First-principles data

crystal  symmetry  functional  remark  result
tetragonal Ca<sub>2</sub>Cr<sub>2</sub>O<sub>5</sub>  #123  OFR2  not the ground state  density of states within about 0.2 eV of the Fermi level 0.514 states/eV per atom; spin polarisation near the Fermi level 98.32 %; largest spin moment on one atom 2.685 μB
SrMgZnSi2  P42/mmc  hybrid DFT (HSE06)  -  density of states within about 0.2 eV of the Fermi level 0.152 states/eV per atom
Ti2Co3Ir  R-3m  MS-B86bl  -  density of states within about 0.2 eV of the Fermi level 1.316 states/eV per atom
Sc4ZrCd5  P4/mmm  DFT (PBEsol)  -  density of states within about 0.2 eV of the Fermi level 1.071 states/eV per atom; shear modulus (Hill average) 35.00 GPa; Young's modulus (Hill average) 91.74 GPa; elastic constant C11 99.56 GPa; elastic constant C12 70.37 GPa; elastic constant C13 72.29 GPa